First-principles data

crystal  symmetry  method  remark  c13 [GPa]  c33 [GPa]  c44 [GPa]  maximum atom-resolved spin moment [μ_B]  Poisson's ratio (Voigt–Reuss–Hill average)  longitudinal sound velocity vl (polycrystalline) [km/s]
ZnMnSn  P4/nmm  DFT-PBEsol  not the ground state  58.69  204.4  34.10  2.342  0.287  4.466